Calculated properties

formula & system & theory & remark & result \\
\hline
amorphous InGaZnO4 (cooled at 270 K/ps) & In atom (bonded to 6 O; 3.19 Å from the defect) at interstitial H (charge +1; as a hydroxyl; nearest metals In at 2.6 Å, In at 2.7 Å, In at 2.8 Å, Ga at 2.8 Å and Zn at 2.9 Å) & HSE06 on r2SCAN geometries & such values missed their lab check, which had only other elements; a learned potential made the glass; includes a lasting rearrangement of the glass & ¹¹⁵In quadrupole coupling C_Q (eQV_zz/h) 178 MHz \\
amorphous In-Ga-Zn-O (In:Ga:Zn = 2:1:1) & In atom (bonded to 6 O; to 5 O without the defect; 3.33 Å from the defect) at an O vacancy holding one H (charge -1; as H on metal; the missing O was bonded to 1 Ga and 2 Zn; nearest metals Zn at 1.6 Å, Ga at 1.6 Å, Zn at 2.2 Å, Zn at 2.6 Å and In at 3.3 Å) & HSE06 on r2SCAN geometries & such values missed their lab check, which had only other elements; a learned potential made the glass; the structure isn't a minimum in HSE06; it may ionize in a larger cell; metals trap two of the electrons, and in HSE06 such forms are almost never as stable as charge +1; the sign means little, as η is near 1 & ¹¹⁵In quadrupole coupling C_Q (eQV_zz/h) -178 MHz \\
indium zinc oxide (amorphous, 1 In per 1 Zn) & In atom (bonded to 6 O at 2.10 to 2.49 Å), defect-free, quenched sample 3 & HSE06 on r2SCAN geometries & such values missed their lab check, which had only other elements; a learned potential made the glass & ¹¹⁵In quadrupole coupling C_Q (eQV_zz/h) -236 MHz \\
indium gallium oxide (amorphous, 3 In per 1 Ga) & In atom (bonded to 6 O; 3.19 Å from the defect) at interstitial H (charge -1; as a hydroxyl; nearest metals In at 2.6 Å, In at 2.6 Å, In at 3.2 Å, Ga at 3.2 Å and In at 3.3 Å) & DFT-r2SCAN & such values missed their lab check, which had only other elements; a learned potential made the glass; it may ionize in a larger cell; metals trap two of the electrons, and in HSE06 such forms are almost never as stable as charge +1 & ¹¹⁵In quadrupole coupling C_Q (eQV_zz/h) -184 MHz; EFG asymmetry parameter η 0.86 \\
amorphous In-Ga-Zn-O (In:Ga:Zn = 10:1:1) & In atom (bonded to 5 O at 2.05 to 2.29 Å), defect-free, quenched sample 3 & DFT-r2SCAN & such values missed their lab check, which had only other elements; a learned potential made the glass; the sign means little, as η is near 1 & ¹¹⁵In quadrupole coupling C_Q (eQV_zz/h) -269 MHz; EFG asymmetry parameter η 0.93 \\
amorphous In-Ga-Zn-O (In:Ga:Zn = 2:2:1) & In atom (bonded to 5 O; 3.20 Å from the defect) at interstitial H (charge -1; as a hydroxyl; nearest metals Ga at 2.4 Å, In at 2.6 Å, In at 2.7 Å, In at 3.2 Å and In at 3.2 Å) & LAK on r2SCAN geometries & such values missed their lab check, which had only other elements; a learned potential made the glass; metals trap two of the electrons, and in HSE06 such forms are almost never as stable as charge +1; includes a lasting rearrangement of the glass & ¹¹⁵In quadrupole coupling C_Q (eQV_zz/h) 294 MHz \\
amorphous In-Ga-Zn oxide (In:Ga:Zn = 2:1:2) & In atom (bonded to 5 O at 2.05 to 2.27 Å), defect-free, quenched sample 4 & r2SCAN with semicore states & such values missed their lab check, which had only other elements; a learned potential made the glass & ¹¹⁵In quadrupole coupling C_Q (eQV_zz/h) 279 MHz \\
indium zinc oxide (amorphous, 2 In per 1 Zn) & In atom (neighbours O at 2.04, 2.11, 2.21 and 2.36 Å; H at 1.82 Å; nearest metal Zn at 3.10 Å; 1.82 Å from the defect) at interstitial H (charge -1; as H on metal; nearest metals In at 1.8 Å, In at 2.1 Å, In at 2.7 Å, Zn at 3.1 Å and Zn at 3.4 Å) & HSE06 on r2SCAN geometries & such values missed their lab check, which had only other elements; a learned potential made the glass; usually not the lowest form at this charge & ¹¹⁵In quadrupole coupling C_Q (eQV_zz/h) -397 MHz; EFG asymmetry parameter η 0.30 \\
amorphous In2O3 & In atom (bonded to 6 O at 2.11 to 2.53 Å), defect-free, quenched sample 4 & HSE06 on r2SCAN geometries & such values missed their lab check, which had only other elements; a learned potential made the glass & ¹¹⁵In quadrupole coupling C_Q (eQV_zz/h) 265 MHz \\
amorphous In-Ga-Zn-O (In:Ga:Zn = 3:1:2) & In atom (bonded to 5 O at 2.10 to 2.28 Å), defect-free, quenched sample 5 & HSE06 on r2SCAN geometries & such values missed their lab check, which had only other elements; a learned potential made the glass & ¹¹⁵In quadrupole coupling C_Q (eQV_zz/h) -138 MHz \\
indium gallium oxide (amorphous, 2 In per 1 Ga) & In atom (bonded to 5 O; 3.28 Å from the defect) at an O vacancy (charge +2; the missing O was bonded to 1 In and 2 Ga; nearest metals Ga at 2.1 Å, In at 2.4 Å, Ga at 2.6 Å, In at 3.3 Å and In at 3.3 Å) & DFT-r2SCAN & such values missed their lab check, which had only other elements; a learned potential made the glass & ¹¹⁵In quadrupole coupling C_Q (eQV_zz/h) 223 MHz; EFG asymmetry parameter η 0.43 \\
amorphous In-Ga-Zn-O (In:Ga:Zn = 3:1:1) & In atom (bonded to 6 O; 3.98 Å from the defect) at an O vacancy holding one H (charge +1; as H on metal; the missing O was bonded to 1 In and 3 Zn; nearest metals In at 2.0 Å, Zn at 2.1 Å, Zn at 2.2 Å, Zn at 2.7 Å and Zn at 3.2 Å) & LAK on r2SCAN geometries & such values missed their lab check, which had only other elements; a learned potential made the glass & ¹¹⁵In quadrupole coupling C_Q (eQV_zz/h) 231 MHz \\